delafossite CuAlO2 [R-3m], point defect H_i by the study of a defect (r²SCAN, against HSE06's band edges) → defect formation energy at mid-gap under the most favorable growth conditions 1.84 eV
orthorhombic Cs2AgI3 [Pnma], point defect Te_I by the study of a defect (r²SCAN+rVV10, against HSE06's band edges) → defect formation energy at mid-gap under the most favorable growth conditions 1.10 eV
wurtzite InN [P63mc], interstitial H by the study of a defect (r²SCAN, against HSE06's band edges) → defect formation energy at mid-gap under the most favorable growth conditions 0.22 eV
Cu3PSe2S2 [Pmn21], interstitial H by the study of a defect (r²SCAN, against HSE06's band edges) → defect formation energy at mid-gap under the most favorable growth conditions 1.72 eV
Be2SiCN4 [Pc], interstitial F by the study of a defect (r²SCAN, against HSE06's band edges) → defect formation energy at mid-gap under the most favorable growth conditions 6.39 eV, fluorine interstitial defect formation energy relative to the pure element, with the Fermi level at midgap 2.06 eV
monoclinic BTe [C2/m], point defect H_i by the study of a defect (r²SCAN+rVV10, against HSE06's band edges) → defect formation energy at mid-gap under the most favorable growth conditions 2.06 eV
tetragonal LaZnSbO [P4/nmm], point defect H_i by the study of a defect (r²SCAN, against HSE06's band edges) → defect formation energy at mid-gap under the most favorable growth conditions 1.76 eV
La6Zn2O6Te2Se3 [Imm2], As on Se's site by the study of a defect (r²SCAN, against HSE06's band edges, with one trapped carrier's self-interaction removed) → defect formation energy at mid-gap under the most favorable growth conditions 0.34 eV